With DFT-r2SCAN, we obtain for MgZr4Se8 [C2/m] a ρλ along the worst axis of 328 ×10⁻¹⁶ Ω m².